First-principles data

| crystal | symmetry | method | theoretical E_gap [eV] |
|---|---|---|---|
| D019 MoCo3 | P63/mmc | GGA-PBE | 0.00 |